Calculations on LaAg8In4 [I4/mcm] with r²SCAN yield a computed band gap of 0.00 eV.
With Boltzmann equation in PET-MAD, on a structure that the potential relaxed and DFT didn't, we obtain for CuPd3O4 [Pnnm] (temperature: 300) a coherence fraction κC/κL at 300 K (MLIP, BTE) of 0.92 %, a fractional four-phonon scattering rate Γ4/Γ_tot of heat-carrying phonons at 300 K from the Boltzmann transport equation (BTE) using an ML interatomic potential of 7.6 %, a phonon mean free path at 50% cumulative lattice thermal conductivity at 300 K (BTE, machine-learning potential) of 112.0 nm, a 300 K lattice thermal conductivity (LTC) along a from the Peierls–Boltzmann equation using a machine-learned potential of 35.16 W/m-K, a phononic thermal conductivity κph parallel to the crystallographic b axis at 300 K from the BTE with a machine learning potential (MLP) of 32.59 W/m-K and a c-axis phonon thermal conductivity κph at T = 300 K (Boltzmann transport equation, MLFF) of 39.41 W/m-K.